Simulation summary

[Eliashberg theory (on r2SCAN's linear response, with PBEsol's spin-orbit correction)] TaNb2Sn (P42/mmc, tetragonal), spin-orbit: if heavy: coherence length without defects in r2SCAN, with any correction for spin-orbit coupling = 10 nm, spread of the superconducting gap over the Fermi surface in r2SCAN, with any correction for spin-orbit coupling = 36 %, product of λ and the phonons' mean square energy in r2SCAN, with any correction for spin-orbit coupling = 316 meV²
[Eliashberg theory (on r2SCAN's linear response, with PBEsol's spin-orbit correction)] RhBi3 (Pnma, orthorhombic): coherence length without defects in r2SCAN, with any correction for spin-orbit coupling = 115 nm, product of λ and the phonons' mean square energy in r2SCAN, with any correction for spin-orbit coupling = 68 meV², logarithmic mean energy of the phonons that couple in r2SCAN, with any correction for spin-orbit coupling = 6.9 meV
[Eliashberg theory (on r2SCAN's linear response, with PBEsol's spin-orbit correction)] Ba2LaHg2Zn (P4/mmm, tetragonal), spin-orbit: if heavy: coherence length without defects in r2SCAN, with any correction for spin-orbit coupling = 1244 nm, product of λ and the phonons' mean square energy = 30 meV²
[Eliashberg theory (on r2SCAN's linear response, with PBEsol's spin-orbit correction)] TlBi (P21/m, monoclinic), spin-orbit: if heavy: coherence length without defects in r2SCAN, with any correction for spin-orbit coupling = 43 nm, spread of the superconducting gap over the Fermi surface in r2SCAN, with any correction for spin-orbit coupling = 18 %, product of λ and the phonons' mean square energy in r2SCAN, with any correction for spin-orbit coupling = 36 meV²